{"formula": "alpha-Al2O3", "sg": "R-3c", "case": "Al-site Pd, charge +1", "xc": "DFT (r2SCAN)", "smallest eigenvalue of the on-site force-constant matrix of Pd [eV/Å²]": 43.5, "Pd self-force constant in the principal direction of intermediate stiffness [eV/Å²]": 46.9, "on-site spring constant k_max of palladium in the direction of greatest stiffness [eV/Å²]": 46.9}
{"formula": "Al dopant on the Hf site at the 180° (110) domain wall in orthorhombic Pca2_1 Hf0.5Zr0.5O2", "case": "with the tetragonal pattern reversed and the polar layers in register, cations ordered in planes that alternate along c, charge -1, defect at (0.5, 0.5, 0) of the non-polar parent's cell, one defect per 74 Å² of wall", "xc": "LDA on r2SCAN+rVV10 geometries", "remark": "not checked against measurements; uncorrected for its images' field, which can attract the wall", "binding energy between defect and domain wall, E_b > 0 for attraction [eV]": 0.203, "abs(ΔE) between the two domains [eV]": 0.000}